Calculated properties

Q: What does PBEsol give for AlBAs2 (space group I2_12_12_1)?
A: The electron band mass is 0.34 mₑ.

Task: estimate the revPBE result for NbTaK2O6 (space group P4mm) (+2% (001) biaxial strain, out-of-plane dimension fixed).
Answer: calculated smallest direct gap 2.265 eV

Q: What does PBE give for GeSiO4 (space group Cmmm) (+4.5% shear strain between [001] and [010])?
A: The calculated energy gap is 2.7 eV.

Q: What does PET-OMat-S (machine-learned potential) give for CdZnSSe (space group R3m) (+0.5% biaxial strain in the (0001) plane)?
A: The cell volume per atom is 25 Å³ per atom.